Simulation summary

At the PBEsol level, Nb3TiSi2Sn2 in P-6m2 shows a cell volume per atom of 18.6 Å^3/atom.